[DFT (r2SCAN)] monoclinic NaLi₂N₃ (#10): density = 2.28 g/cm³, cohesive energy = 3.37 eV/atom, states at Fermi level = 0.19 per eV per atom
[DFT (r2SCAN)] trigonal RbLu₂OF₅ (#156): density = 6.72 g/cm³, energy above competing phases = 81 meV/atom, cohesive energy = 5.75 eV/atom
[DFT (r2SCAN)] tetragonal K₂MgGeS₄ (#82): density = 2.39 g/cm³, energy above competing phases = 30 meV/atom, cohesive energy = 3.61 eV/atom
[DFT (PBE)] monoclinic calcium pentafluoroaluminate (#8): density = 2.79 g/cm³, energy above competing phases = 78 meV/atom, cohesive energy = 5.22 eV/atom